crystal & symmetry & system & functional & remark & result \\
\hline
TiTaFeCo & F$\bar{4}$3m & - & r2SCAN & - & electronic DOS in a window of about ±0.2 eV centered on the Fermi energy 0.593 states/eV per atom; average Fermi velocity 3.437 10⁵ m/s; spin polarization around the Fermi energy 64.12 %; largest single-site spin moment (m$_{max}$) 1.461 Bohr magnetons \\
Zr4FeAg & - & (110) film, about 9 Å thick, with Ti for the outermost Zr & r2SCAN & - & electronic DOS in a window of about ±0.2 eV centered on the Fermi energy 1.022 states/eV per atom \\
FePd$_2$Zn & P4/mmm & (1 1 0)-oriented surface, 7.8 Å film & PBEsol & - & electronic DOS in a window of about ±0.2 eV centered on the Fermi energy 0.656 states/eV per atom; spin polarization around the Fermi energy -58.18 %; largest single-site spin moment (m$_{max}$) 3.165 Bohr magnetons \\
W$_2$Mo$_8$Cr & C2/m & (1 0 0)-oriented surface, 22.9 Å film & LDA & - & electronic DOS in a window of about ±0.2 eV centered on the Fermi energy 0.728 states/eV per atom \\
Au7Cu2 & P-62m & - & BEEF-vdW & - & electronic DOS in a window of about ±0.2 eV centered on the Fermi energy 0.271 states/eV per atom \\
In$_3$Sn & Pm$\bar{3}$m & (1 1 1)-oriented surface, 13.6 Å film & PBEsol & doubtful & electronic DOS in a window of about ±0.2 eV centered on the Fermi energy 0.542 states/eV per atom \\
BaSrGe$_3$ & Cmcm & (0 0 1)-oriented surface, 4.2 Å film & rev-vdW-DF2 & - & electronic DOS in a window of about ±0.2 eV centered on the Fermi energy 0.652 states/eV per atom \\
Ba$_2$Cd & I4/mmm & (1 1 0)-oriented surface, 8.9 Å film & HSE06 & - & electronic DOS in a window of about ±0.2 eV centered on the Fermi energy 0.965 states/eV per atom \\
Zr3Ru2Si4 & C2/m & (010) surface, 8.0 Å film & r2SCAN & - & electronic DOS in a window of about ±0.2 eV centered on the Fermi energy 0.659 states/eV per atom \\
Fe5O8 & C2/m & (110) surface, 14.3 Å film & HSE06 & doubtful: the run may have ended in a false, metastable or unconverged electronic or spin state & electronic DOS in a window of about ±0.2 eV centered on the Fermi energy 0.094 states/eV per atom; spin polarization around the Fermi energy 95.12 %; largest single-site spin moment (m$_{max}$) 4.158 Bohr magnetons \\
Y5AgIn4 & P4/mmm & (101) surface, 10.5 Å film & r2SCAN & - & electronic DOS in a window of about ±0.2 eV centered on the Fermi energy 0.862 states/eV per atom \\
La5FeAg2 & Pbam & (100) surface, 9.1 Å film & HSE06 & - & electronic DOS in a window of about ±0.2 eV centered on the Fermi energy 0.748 states/eV per atom \\
CaYCu$_2$Ga$_4$ & Amm2 & (1 1 0)-oriented surface, 5.3 Å film & r2SCAN & doubtful & electronic DOS in a window of about ±0.2 eV centered on the Fermi energy 0.554 states/eV per atom \\
Ba$_2$SrTaO$_6$ & C2/m & (0 1 0)-oriented surface, 12.1 Å film & r2SCAN & - & electronic DOS in a window of about ±0.2 eV centered on the Fermi energy 1.022 states/eV per atom \\
Pt$_2$NiCu$_3$ & C2/m & (1 0 0)-oriented surface, 15.6 Å film & r2SCAN & - & electronic DOS in a window of about ±0.2 eV centered on the Fermi energy 0.620 states/eV per atom \\
double perovskite Sr$_2$CuWO$_6$ & - & (1 0 0)-oriented surface, 8.0 Å film & LDA & - & electronic DOS in a window of about ±0.2 eV centered on the Fermi energy 0.371 states/eV per atom; largest single-site spin moment (m$_{max}$) 0.002 Bohr magnetons \\